DFT-r2SCAN gives Cu at the fcc Al Σ19(331)[1-10] symmetric tilt grain boundary (substituting for Al 1.3 Å from the boundary plane, one solute atom per 0.87 nm²) (remark: this method missed its lab check) an energy of the segregated solute minus that of the solute on a substitutional site in bulk Al of -0.24 eV.